formula	case	functional	remark	effective coordination number (ECoN) of cation layer 1 from the positive polar face	effective coordination number (ECoN) of cation layer 2 from the positive polar face	effective coordination number (ECoN) of cation layer 3 from the positive polar face	effective coordination number (ECoN) of cation layer 4 from the positive polar face	effective coordination number (ECoN) of cation layer 5 from the positive polar face	effective coordination number (ECoN) of cation layer 6 from the positive polar face
polar o-phase (Pca21) ZrO₂ (001) film with 6 layers of metal ions and vacuum on both sides	1 × (2 F in place of one O) on each side of the 27 Å² cell, polar c-axis, sides named by the as-cut polarization direction	r2SCAN+rVV10	not checked against measurements; the film left that phase as it relaxed, and what it became depends on the search	6.1	6.6	6.7	6.7	6.6	6.1